DFT results

When Nd2Zn3Tl3 [Pmmm] (biaxial ε∥ = +0.8%, (010) plane) is calculated with PBE, the mean density of states in a window of roughly ±0.2 eV centred on EF is 1.299 states/eV per atom, the degree of spin polarisation around EF is 39.34 %, the maximum atom-resolved spin moment is 3.182 μB, the strain energy per atom is 0.552 meV atom⁻¹ and the average of the two in-plane principal stresses (tension taken as positive) is 0.410 GPa.
When Ni2Pt2GeSi3 [Pm] (+1.6% axial strain along [010] at fixed cross-section) is calculated with RPBE (remark: doubtful: the k-mesh, or the interpolation on it, may be too coarse), the mean density of states in a window of roughly ±0.2 eV centred on EF is 0.312 states/eV per atom.
When CaBGeN [P4/nmm] is calculated with optB88-vdW, the mean density of states in a window of roughly ±0.2 eV centred on EF is 0.142 states/eV per atom.
When CoNiGe2 [Pmn21] (+2.25% shear strain between [001] and [010]) is calculated with PBEsol, the mean density of states in a window of roughly ±0.2 eV centred on EF is 0.372 states/eV per atom, the strain energy per atom is 2.608 meV atom⁻¹ and the shear stress is 2.879 GPa.